{"compound": "tetragonal silicon carbide", "space_group": "P4₂/mnm", "method": "r2SCAN meta-GGA", "shear modulus [GPa]": 160, "Young's modulus [GPa]": 384, "experimental value": "SiC (phase not stated): Young's modulus 410 GPa (ceramic, sintered); SiC (α, P63mc): shear modulus 179 GPa"}